First-principles data

| Crystal | Functional | Remark | log10(kf/s⁻¹) at 200 °C | log10(kf/s⁻¹) at 300 °C | log10(kf/s⁻¹) at 400 °C | log10 of the backward rate constant in site⁻¹ s⁻¹ at 300 °C and unit coverages |
|---|---|---|---|---|---|---|
| reaction MoHCp2Cl* → MoCp2Cl* + H* on Mo(110) | harmonic transition-state theory on RPBE//rev-vdW-DF2 | an adsorbate's ring lies on the surface, and has nearly left its metal | 11.2 | 11.6 | 11.8 | 11.2 |